Simulation summary

[DFT (PBEsol)] (11-20) Ga2InSb3 surface (P3m1, No. 156), 6.6 Å film: E_surf = 0.51 J/m^2
[SevenNet-l3i5 (machine-learned potential)] α-quartz SiO2 (P3221), (0001) surface, 9.1 Å film: E_surf = 2.19 J/m^2 [experiment: SiO2 (quartz, P3121): mean surface energy = 0.78 J/m² (powder)]
[DFT (PBE)] (110) tantalum pentoxide surface (Cmmm, No. 65), 3.7 Å film: E_surf = 0.54 J/m^2
[DFT-LDA] (0001) layered hexagonal aluminum nitride surface (P6_3/mmc, No. 194), 8.4 Å film (remark: doubtful: it includes the strain energy of another functional's geometry): E_surf = 1.18 J/m^2
[SevenNet-l3i5 (machine-learned potential)] (11-20) As5Ga3In2 surface (R3m, No. 160), 8.4 Å film: E_surf = 0.45 J/m^2
[vdW-DF-cx] (001) zinc metaphosphate surface (C2/c, No. 15), 9.5 Å film (remark: doubtful: it includes the strain energy of another functional's geometry): E_surf = 1.22 J/m^2
[PBEsol+D3] (110) chalcopyrite copper aluminum ditelluride surface, 6.5 Å film (remark: doubtful: it includes the strain energy of another functional's geometry): E_surf = 0.52 J/m^2
[DFT-LDA] (111) Co3Fe surface (Pm-3m, No. 221), 4.0 Å film (remark: doubtful: it includes the strain energy of another functional's geometry): E_surf = 2.85 J/m^2
[DFT (PBEsol)] Ga3AlAs2P2 (Cm), (010) surface, 9.8 Å film: E_surf = 0.81 J/m^2
[r2SCAN+rVV10] VCoCu (Imm2), (010) surface, 7.0 Å film: E_surf = 3.34 J/m^2
[DFT (PBEsol)] (100) C6Nb3Ta2W surface (C2/m, No. 12), 4.7 Å film: E_surf = 3.52 J/m^2
[SevenNet-l3i5+D3(BJ) (machine-learned potential)] Ga2AlN3 (P3m1), (11-20) surface, 7.9 Å film: E_surf = 2.28 J/m^2
[DFT (PBEsol)] RuGe (Pm-3m), (110) surface, 8.6 Å film (remark: doubtful: it includes the strain energy of another functional's geometry): E_surf = 1.64 J/m^2
[PET-OMat-S (machine-learned potential)] (101) TlSe-type thallium indium ditelluride surface (I4/mcm, No. 140), 8.1 Å film: E_surf = 0.28 J/m^2
[MACE-MPA-0 (machine-learned potential)] CoRu (Cmcm), (001) surface, 5.9 Å film: E_surf = 2.55 J/m^2
[PBE+SOC] (11-20) PbSiSn2 surface (R3m, No. 160), 4.5 Å film (remark: doubtful: it includes the strain energy of another functional's geometry): E_surf = 0.47 J/m^2
[rigid-ion Morse (force field)] (100) GeO4Si surface (Cmmm, No. 65), 9.1 Å film: E_surf = 2.07 J/m^2
[DFT (PBE)] (010) Cu2Ni surface (Immm, No. 71), 3.6 Å film: E_surf = 1.71 J/m^2
[DFT (PBE)] (110) tetragonal lithium metaborate surface, 8.9 Å film: E_surf = 0.72 J/m^2
[WC] FeCoB2 (Pmn21), (100) surface, 6.0 Å film (remark: doubtful: it includes the strain energy of another functional's geometry): E_surf = 3.48 J/m^2
[DFT (PBE)] (311) nickel diarsenide surface (Fm-3m, No. 225), 8.8 Å film: E_surf = 0.79 J/m^2
[revPBE] (001) NaCl-type thallium iodide surface, 3.6 Å film: E_surf = 0.06 J/m^2
[DFT (PBE)] (110) AuCuTi2 surface (P4mm, No. 99), 4.5 Å film (remark: doubtful: it includes the strain energy of another functional's geometry): E_surf = 1.59 J/m^2
[PW91] (110) AgIn2Sn surface (P4/mmm, No. 123), 9.4 Å film (remark: doubtful: it includes the strain energy of another functional's geometry): E_surf = 0.38 J/m^2